Computed values

Task: estimate the HSE06 result for a vacant Ge site near the boundary between GeO₂ and a Ge(001) substrate (8.4 Å into the Ge from interface 2, Ge coordination 4) (remark: one site in one model; not converged with the cell's size; this method missed its lab check).
Answer: vertical CTL (-2 → -3) referenced to the Ge VBM 0.73 eV, structural relaxation energy after vertical charging, q = -2 to q = -3 0.09 eV, vertical CTL (-3 → -2) referenced to the Ge VBM 0.58 eV, structural relaxation energy after vertical charging, q = -3 to q = -2 0.06 eV and configuration coordinate displacement ΔQ for the -2/-3 transition 2.0 amu^½ Å